Computed values

Crystal	Symmetry	Method	Remark	Energy of mixing from TaCuAl2 and TaPtAl2 in the I4/mmm structure [meV/atom]
orthorhombic Ta4Cu3PtAl8	Immm, no. 71	DFT (PBE)	doubtful: the cell and its end members may not have kept one structure	8.864
orthorhombic Ta4CuPt3Al8	Immm, no. 71	DFT (PBE)	doubtful: the cell and its end members may not have kept one structure	12.21